Computed values

We ran rev-vdW-DF2//r²SCAN+rVV10 on the reaction Zr(CH3)* + F* + CH4(g) → Zr(CH3)2* + HF(g) at the added Zr atom (originally bonded to 6 F) on β-ZrF4(100) bearing one additional ZrF4 unit (surface area of 1.54 nm² per cell) (remark: not checked against measurements) and found that its ligand uptake energy (negative = exothermic) is 2.50 eV. We ran RPBE//r²SCAN+rVV10 on the reaction Al(acac)2* + F* + Hacac(g) → Al(acac)3* + HF(g) at a top Al atom (originally bonded to 5 F) on α-AlF3(01-12) at its fivefold site (1.92 nm² cell) (remark: not checked against measurements; a state may be metastable) and found that its ligand uptake energy (negative = exothermic) is 1.59 eV. We ran r²SCAN+rVV10 on the reaction Al(py)* + pyridine(g) → Al(py)2* (py = pyridine) at a top Al atom (originally bonded to 2 O and 2 F) on a-Al2O3 surface, F surface density 7.2 nm⁻² (surface area of 1.11 nm² per cell) (remark: not checked against measurements; a state may be metastable; crowded by its periodic images; one patch of a glass that a learned potential made; the surface is metastable, as it has a lower form) and found that its ligand uptake energy (negative = exothermic) is -0.77 eV. When the reaction Hf* + F* + Al(CH3)3(g) → Hf(CH3)* + AlF(CH3)2(g) at a top Hf atom (originally bonded to already come out onto the surface, 6.3 Å from its site, and has 6 F) on fluorinated monoclinic HfO2(-111), with 18.3 F per nm² (in a rebuilt form of the surface, 1.31 nm² cell) is calculated with ωB97M-V//r²SCAN+rVV10 (remark: not checked against measurements; the surface has many rebuilt forms, and lower ones may exist; the surface is metastable, as it has a lower form), the ligand uptake energy (negative = exothermic) is 0.20 eV. We ran RPBE//r²SCAN+rVV10 on the reaction ZrH3* + F* + SiH4(g) → ZrH4* + SiH3F(g) at a top Zr atom (originally bonded to already come out onto the surface, 6.4 Å from its site, and has 6 F) on fluorinated monoclinic ZrO2(-111), with 18.0 F per nm² (in a rebuilt form of the surface, 1.33 nm² cell) (remark: not checked against measurements; includes a rearrangement of the surface; the surface has many rebuilt forms, and lower ones may exist; the surface is metastable, as it has a lower form) and found that its ligand uptake energy (negative = exothermic) is 1.03 eV. We ran rev-vdW-DF2//r²SCAN+rVV10 on the reaction Hf(acac)* + F* + Hacac(g) → Hf(acac)2* + HF(g) at a top Hf atom (originally bonded to 6 F) on glassy HfF4 (surface area of 1.39 nm² per cell) (remark: not checked against measurements; a state may be metastable; one site of one small amorphous model) and found that its ligand uptake energy (negative = exothermic) is -0.08 eV. When the reaction Ga* + F* + Al(CH3)3(g) → Ga(CH3)* + AlF(CH3)2(g) at a top Ga atom (originally bonded to 5 F) on amorphous GaF3 (1.39 nm² cell) is calculated with ωB97M-V//r²SCAN+rVV10 (remark: not checked against measurements; one site of one small amorphous model), the ligand uptake energy (negative = exothermic) is -1.79 eV. We ran rev-vdW-DF2//r²SCAN+rVV10 on the reaction Zr(py)* + pyridine(g) → Zr(py)2* (py = pyridine) at a top Zr atom (originally bonded to 6 F) on β-ZrF4 (-111) surface (surface area of 1.80 nm² per cell) (remark: not checked against measurements; a state may be metastable) and found that its ligand uptake energy (negative = exothermic) is -0.90 eV.